rev-vdW-DF2 gives the reaction Ru(CH2CHCHCH2)(PhEt)* + O* → Ru(PhEt)* + CH2CHCHCH2O* on Ru(0001) (PhEt: ethylbenzene) (remark: this method puts whole depositions too far uphill) an energy change of the surface reaction, each species adsorbed on its own of 0.18 eV. HSE06 gives a V_{O}-Mg_{Si} pair in quartz (SiO2) (space group P3221) (charge +1, spin 1/2, about C1 symmetry, nucleus: Si with 4 O at 1.59 to 1.67 Å, 1.67 Å from the atom with the most spin) (remark: HSE06, which gave the structure, may spread the hole too far; the isotropic part lacks core polarization) an isotropic hyperfine interaction with the ²⁹Si nucleus of 32.6 MHz and a ²⁹Si anisotropic HFCC A_aniso (A∥ = A_iso + 2A_aniso) of -0.85 MHz.